[BEEF-vdW] LaTa2Fe3 (P4/mmm), spins alternating (100) planes: magnetic moment = 0.00 μB per atom